DFT results

r2SCAN+rVV10 run on Sr+Si co-substituted GaN in the zinc blende structure (cation site fractions: Sr 8.33%, Si 8.33%), σ = 0, single SQS configuration, Ga40Sr4Si4N48 finished: effective coordination of Ga atoms = 3.9, d_mean(Ga), bond length = 1.951 angstrom, effective coordination of Si atoms = 3.9, d_mean(Si), bond length = 1.783 angstrom, effective coordination of Sr atoms = 4.0, d_mean(Sr), bond length = 2.355 angstrom
r2SCAN meta-GGA run on alpha-germanium, complex formed by a substitutional Al dopant and a substitutional N dopant, experimental lattice parameters, charge state -2, Cs symmetry (remark: the cell may be too small) finished: N–Al bond length at the defect (64-site supercell, single k-point) = 1.877 angstrom, net μ_spin = 0 Bohr magnetons
r2SCAN+rVV10 run on 180° domain wall on (010) in polar orthorhombic (Pca21) ZrO2, with the tetragonal pattern reversed and the polar layers in register, which is locally Pbca (remark: not checked against measurements) finished: domain-wall migration barrier for a one-step shift of the whole wall, with O staying in its cation tetrahedron = 487.0 mJ/m², intrinsic coercive field for rigid wall motion at 0 K, with O atoms staying within their cation tetrahedra = 26 MV/cm, polarization jump across the domain wall, O kept within its cation tetrahedron = 107.4 μC cm⁻², dilatation normal to the domain wall = -3 pm
r2SCAN+rVV10 on rescaled r2SCAN geometries run on AuAl2 in Fm-3m, He trapped at a vacancy of Al, He next to 7 Al and 6 Au (remark: not checked against measurements; a site further from the vacancy may bind it more) finished: interstitial He–vacancy binding energy without zero-point correction (positive = attractive) = 0.03 eV, energy released when the vacancy captures an interstitial He atom (positive if exothermic, with r²SCAN zero-point correction) = 0.04 eV
r2SCAN molecular dynamics run on HfO2, recoiling Hf atom, monoclinic baddeleyite structure, axes a < b < c, β = 99°, bonded to 7 O, 192-atom cell at 0 K, kicked along [-1 0.71 -0.52], 22° from pointing at a bonded neighbour, on a line that passes 0.8 Å from the O atom 4.9 Å ahead, one trajectory after a recoil of 32.6 eV finished: recoil atom displacement after 8.68 fs = 0.51 angstrom, recoil atom displacement after 12.51 fs = 0.72 angstrom, recoil atom displacement after 18.47 fs = 1.01 angstrom, recoil atom displacement after 28.38 fs = 1.41 angstrom, recoil atom displacement after 41.76 fs = 1.84 angstrom, recoil atom displacement after 62.6 fs = 2.28 angstrom
r2SCAN+rVV10 run on Si(100)-(2×1) with one OH and one H coadsorbed on each dimer in a non-alternating arrangement along the row, surface Si atom (bonded to H, O and 2 Si; 1.4 Å below the adsorbate-free surface's top heavy atom; one of 2 alike) beside reacted GeCl4 (split into Cl3Ge (on Si) and Cl (on Si)), surface coverage 0.85 nm⁻² (remark: the surface is metastable, as it has a lower form; includes a rearrangement of the slab; other products may be lower) finished: silicon–hydrogen bond length = 1.49 angstrom, silicon–oxygen bond length = 1.65 angstrom, minimum bond distance r_min(Si–Si) = 2.35 angstrom, max. Si-Si bond distance = 2.36 angstrom
r2SCAN ΔSCF on r2SCAN+rVV10 geometries run on α-cristobalite SiO2(101) slab with single (Q3) silanols at a coverage of 4.9 nm⁻², Si atom (in C6H18SbSi2Sn; bonded to 3 C and Sb; one of 2 alike) of the adsorbed product of the step O-SnCl* + Sb(SiMe3)3 → O-Sn(Sb(SiMe3)2)* + SiMe3Cl (earlier: SnCl2 binds at O-H and loses Cl as HCl), surface coverage 0.61 nm⁻² (remark: not checked against measurements; the product may have lower forms) finished: initial-state part of the Si 2p3/2 shift (relative to Si bonded to 3 C and Sb in gaseous Sb(SiMe3)3) = 0.33 eV
r2SCAN on r2SCAN+rVV10 geometries run on non-crystalline GeS2, reaction S-S + H2 → S-H + H-S of one molecule with one S-S bond, minimum over the sampled bonds of this type (remark: barely checked against measurements; a learned potential made the glass; probably about 0.2 eV too low, to judge by coupled cluster on molecules) finished: TS energy (relative to the isolated molecule and bare glass) = 2.07 eV
r2SCAN ΔSCF on HSE06 geometries run on Si3N4 on polar-face GaN, N atom (bonded to 2 H at 1.01 Å and 1 Si at 1.70 Å; bonded to the added H; 1.6 Å into the amorphous Si3N4 from the interface at the N face (000-1) of GaN) at interstitial H (charge +1; 1.9 Å into the amorphous Si3N4 from the interface at the N face (000-1) of GaN) in a stack (remark: atoms' shifts narrowly missed their lab check; one small model of the interface) finished: defect-induced shift in the N 1s binding energy of the same atom = 0.61 eV
LAK on r2SCAN geometries run on amorphous In-Zn oxide (In:Zn = 1:3), O atom (bonded to 4 Zn; 2.89 Å from the defect) at an O vacancy holding two H (charge 0; as two H on metals; the missing O was bonded to 4 Zn; nearest metals Zn at 1.7 Å, Zn at 2.0 Å, Zn at 2.5 Å, Zn at 3.1 Å and Zn at 3.4 Å) (remark: such values missed their lab check; a learned potential made the glass; includes a lasting rearrangement of the glass) finished: oxygen-17 quadrupolar coupling C_Q = 1.65 MHz
HSE06 ΔSCF on r2SCAN+rVV10 geometries run on bare Si0.5Ge0.5(100), with buckled dimers (p(2×2)), F atom (in F5W; bonded to W; F-W 1.85 Å; one of 3 alike) of reacted WF6 (split into F5W (on Ge and Si) and F (on Si)), coverage 0.82 per nm² (remark: not checked against measurements; one random arrangement of the alloy; other products may be lower; less sure, as electrons probably drifted into a level that the hole pulls down) finished: F 1s binding energy shift relative to F bonded to W in gas-phase WF6 = -3.43 eV
r2SCAN meta-GGA run on monoclinic gallium oxide, complex formed by a substitutional In impurity at the Ga site and a substitutional Zr impurity at the Ga site, Ga site (6 × O, 1.94–2.07 Å), q = +1 (remark: such values missed their lab check, which had only other elements) finished: initial-state ΔBE(Ga 2p) vs. defect-free crystal (single atom at r = 2.7 Å from defect center) = 0.46 eV, initial-state ΔBE(Ga 2p) vs. defect-free crystal (single atom at r = 2.8 Å from defect center) = 0.37 eV, gallium 2p initial-state core-level shift (CLS) in binding energy with respect to the pristine crystal, for the one atom with the lower value among 2 inequivalent types 4.1 Å from the center of the defect = 0.23 eV, initial-state chemical shift of the gallium 2p binding energy, referenced to the perfect lattice, for the atom with the higher value of 2 distinct kinds lying 4.1 Å from the centre of the defect = 0.45 eV, initial-state ΔBE(Ga 2p) vs. defect-free crystal (single atom at r = 4.2 Å from defect center) = 0.51 eV, initial-state ΔBE(Ga 2p) vs. defect-free crystal (single atom at r = 4.8 Å from defect center) = 0.47 eV
HISS run on a Ga vacancy near the interface of pseudomorphic Al0.25Ga0.75N on GaN(0001), 4.2 Å into the Al0.25Ga0.75N from interface 1, the Ga face, (0001), of GaN against Al0.25Ga0.75N (remark: one site in one model; a metastable level in HSE06; the defect moves or rebonds away from this site; a broken-symmetry spin state; the same calculation in HSE06 missed its lab check) finished: +2/+1 trap level above the GaN valence band edge = 0.39 eV
LAK on r2SCAN geometries run on amorphous ternary oxide containing indium and gallium in a mole ratio of 1 to 1, O atom (bonded to 2 In and 1 Ga; 3.82 Å from the defect) at interstitial H (charge -1; as a hydroxyl; nearest metals Ga at 2.4 Å, In at 2.7 Å, In at 2.8 Å, Ga at 3.0 Å and Ga at 3.1 Å) (remark: such values missed their lab check; a learned potential made the glass; it may ionize in a larger cell; metals trap two of the electrons, and in HSE06 such forms are almost never as stable as charge +1) finished: oxygen-17 quadrupolar coupling C_Q = 4.43 MHz
rev-vdW-DF2//r2SCAN+rVV10 run on clean TiO2(110) (rutile), etch step NF3(g) → 2 F (each on 1 Ti) + NF (on 1 O), with the surface's Ti-O parted (NF3 breaking its N-F bond), periodic surface cell, 1.15 nm² in area (remark: not checked against measurements; sensitive to the slab's thickness) finished: adsorption energy before reaction (negative if bound) = -0.33 eV, E(product) − E(separated reactants) = -3.64 eV
HSE06 on r2SCAN geometries run on amorphous ternary oxide containing gallium and zinc in a mole ratio of 2 to 1, Zn atom (bonded to 4 O at 1.91 to 2.09 Å) (the lower in coupling of 2 such), quenched, defect-free, sample ID 3 (remark: such values missed their lab check; a learned potential made the glass) finished: ⁶⁷Zn NMR quadrupolar coupling parameter C_Q = -25.7 MHz